We ran DFT (r2SCAN) on trigonal Ag3In [No. 164] (+2.4% biaxial strain in the (0001) plane) (remark: doubtful) and found that its ⟨vF⟩ is 11.45 10⁵ m/s and its strain-induced change in total energy is 8.872 meV/atom. We ran PBE+D3(BJ) on Mg2ZnCl6 [C2/m] (+2% biaxial strain in the (100) plane) and found that its min. optical phonon freq. at Γ (imag. as negative) is 79.02 cm^-1, its average high-frequency dielectric constant is 3.037 and its long-wavelength index of refraction (isotropic average) is 1.743. We ran DFT (r2SCAN) on cubic lanthanum aluminate and found that its calculated smallest direct gap is 4.055 eV. Experimentally, LaAlO3 (perovskite, R-3c) has a band gap of 5.6 eV. We ran DFT (PBEsol) on orthorhombic ordered Cd0.5Zn0.5O [No. 26] (remark: without LO-TO splitting) and found that its highest optical phonon frequency at Γ is 524 cm^-1. We ran DFT (PBE) on HgZn2Se3 [Immm] (at 7.5 GPa) and found that its calculated band gap is 0.00 eV. We ran PW91 on hcp Mg [P63/mmc] (at 3 GPa) (remark: doubtful) and found that its D(E) averaged from about 0.2 eV below to about 0.2 eV above EF is 0.357 states/eV per atom. We ran r²SCAN+D3(BJ) on MoReSe4 [Cm] and found that its V/N is 20.3 Å³/atom. We ran WC on a sheet of SnV2S6 and found that its E_vac − EF is 5.87 eV.